Simulation summary

Ba3La2Cr2Ti3O15 [Cmmm] / r2SCAN+U / closest Ti–O contact distance: 1.94 Å / closest Cr–O contact distance: 1.95 Å / closest La–O contact distance: 2.56 Å / closest Ba–O contact distance: 2.81 Å
NbTe<sub>2</sub> [R3m] / r2SCAN+rVV10 / bare conduction-electron plasma energy E<sub>p</sub>: 1.67 eV / minimum unscreened ħω_p over polarizations: 1.01 eV / lowest plasmon energy: 6.97 eV / interband absorption onset energy: 0.59 eV / fraction of incident sunlight absorbed by an opaque specimen: 63 % / visible light transmittance of a 10 nm film: 36 %
γ-CuMoO4 [P-1] / r2SCAN / electron DOS mass m<sub>de</sub>: 8.2 m0 / effective DOS N<sub>c</sub> (T = 300 K): 5.9e+20 per cm³ / energy offset of the next same-spin conduction band: 0.24 eV / hole effective mass: 25 m0 / effective hole mass for density of states calculations: 17 m0 / hole effective density of states (Nv) at 300 K: 1.8e+21 per cm³
Y<sub>2</sub>CuAl<sub>3</sub> [P6<sub>3</sub>/mmc] / r2SCAN / imaginary part of the dielectric constant due to interband transitions at 3 eV: 12 / imaginary part of the dielectric constant due to interband transitions at 5 eV: 9.4
Cm<sub>4</sub>Se<sub>7</sub>S [P1] / r2SCAN / electron DOS mass m<sub>de</sub>: 0.44 m0 / effective DOS N<sub>c</sub> (T = 300 K): 7.3e+18 per cm³ / energy offset of the next same-spin conduction band: 0.29 eV / hole effective mass: 0.24 m0 / effective hole mass for density of states calculations: 1.4 m0 / hole effective density of states (Nv) at 300 K: 4.2e+19 per cm³
Ca<sub>2</sub>Zn<sub>4</sub>AlSi<sub>3</sub> [P-4m2] / r2SCAN / closest Zn–Si contact distance: 2.38 Å / closest Zn–Al contact distance: 2.55 Å / closest Ca–Si contact distance: 3.12 Å
YZr5Si5O20(PO4) [C222] / r2SCAN / electron DOS mass m<sub>de</sub>: 3.7 m0 / effective DOS N<sub>c</sub> (T = 300 K): 1.8e+20 per cm³ / E<sub>CB2</sub> − E<sub>CB1</sub>: 0.28 eV / hole effective mass: 5.2 m0 / effective hole mass for density of states calculations: 3.4 m0 / hole effective density of states (Nv) at 300 K: 1.6e+20 per cm³
Cs<sub>3</sub>As<sub>2</sub>S<sub>4</sub> [C2/c] / r2SCAN+rVV10 / mean Bader effective charge Q<sub>B</sub> of Cs: 0.81 e / mean Bader effective charge Q<sub>B</sub> of As: 0.57 e / mean Bader effective charge Q<sub>B</sub> of S: -0.90 e
Ba3O2F [Immm] / r2SCAN / resistivity × MFP, worst axis: 26.7 ×10⁻¹⁶ Ω m²
RbCaZnI<sub>5</sub> [C2/c] / r2SCAN+rVV10 / magnitude of the Ca quadrupole coupling constant: 2.35 MHz / maximum calcium nuclear quadrupole resonance (NQR) frequency: 0.499 MHz / zz component of the Zn electric-field-gradient tensor in its principal axis system: -1.06 ×10²¹ V/m² / quadrupole asymmetry parameter for zinc: 0.11 / magnitude of the Zn quadrupole coupling constant: 3.13 MHz / maximum zinc nuclear quadrupole resonance (NQR) frequency: 0.935 MHz
BaCuRu<sub>5</sub>O<sub>11</sub> [P6<sub>3</sub>mc] / r2SCAN / formation energy relative to the convex hull: 19 meV/atom / cohesive energy per atom: 5.16 eV per atom / mass density: 7.10 g cm⁻³
CuCoAs<sub>2</sub>O<sub>7</sub> [P1] / r2SCAN+U / zz component of the Cu electric-field-gradient tensor in its principal axis system: -16.7 ×10²¹ V/m² / quadrupole asymmetry parameter for copper: 0.88 / magnitude of the Cu quadrupole coupling constant: 88.8 MHz / maximum copper nuclear quadrupole resonance (NQR) frequency: 49.8 MHz / zz component of the Co electric-field-gradient tensor in its principal axis system: 9.66 ×10²¹ V/m² / quadrupole asymmetry parameter for cobalt: 0.24
Mg<sub>2</sub>AgAl [Pmmm] / r2SCAN / closest Mg–Ag contact distance: 2.89 Å / closest Mg–Al contact distance: 2.93 Å
Ti<sub>4</sub>AsPN<sub>2</sub> [P-6m2] / r2SCAN / imaginary part of the dielectric constant due to interband transitions at 3 eV: 15 / imaginary part of the dielectric constant due to interband transitions at 5 eV: 8.3
Pt<sub>4</sub>Cu<sub>3</sub>Ga<sub>2</sub> [C2/m] / r2SCAN / bare conduction-electron plasma energy E<sub>p</sub>: 5.99 eV / minimum unscreened ħω_p over polarizations: 4.32 eV / plasmonic quality factor −ε<sub>1</sub>/ε<sub>2</sub> at 633 nm: 0.53 / fraction of incident sunlight absorbed by an opaque specimen: 35 % / visible light transmittance of a 10 nm film: 29 % / hyperbolic spectral bandwidth Δ(ħω): 0.00 eV
Sc4BiSb2Te [P2/m] / r2SCAN+rVV10 / absorption cross section per unit volume of a small sphere in water from 400 to 700 nm: 12 μm²/μm³ / absorption cross section per unit volume of a small sphere in water from 700 to 1350 nm: 6.2 μm²/μm³
C<sub>9</sub>H<sub>12</sub>N<sub>4</sub>O<sub>3</sub> [P-1] / r2SCAN+rVV10 / CBM effective mass: 14.00 m0
Y<sub>2</sub>ScIn [P4/mmm] / r2SCAN / total magnetic moment per atom: 0.45 Bohr magnetons per atom
Rb<sub>4</sub>Ce<sub>3</sub>BiTe<sub>8</sub> [R-3m] / r2SCAN+rVV10 / average volume per atom: 39.4 Å³ per atom
CaAu4In [Cmcm] / r2SCAN / density of states at the Fermi level with spin-orbit coupling: 0.31 per eV per atom
TiCuGa [Cmcm] / r2SCAN / magnitude of the Cu quadrupole coupling constant: 4.52 MHz / maximum copper nuclear quadrupole resonance (NQR) frequency: 2.45 MHz / zz component of the Ga electric-field-gradient tensor in its principal axis system: -6.51 ×10²¹ V/m² / quadrupole asymmetry parameter for gallium: 0.98 / magnitude of the Ga quadrupole coupling constant: 26.9 MHz / maximum gallium nuclear quadrupole resonance (NQR) frequency: 15.5 MHz
ZrAuIn<sub>2</sub> [P4/mmm] / r2SCAN / Zr 4d projected DOS at the Fermi level (states/eV per Zr atom): 1.01 / Au 5d projected DOS at the Fermi level (states/eV per Au atom): 0.11 / In 5s projected DOS at the Fermi level (states/eV per In atom): 0.017 / In 5p projected DOS at the Fermi level (states/eV per In atom): 0.16
Hf2NbMo3 [R-3m] / r2SCAN / average volume per atom: 18.4 Å³ per atom
Zr<sub>6</sub>As<sub>2</sub>N [C2/m] / r2SCAN / optical reflectivity R at 450 nm: 51 % / optical reflectivity R at 550 nm: 52 % / optical reflectivity R at 633 nm: 53 % / optical reflectivity R at 650 nm: 53 %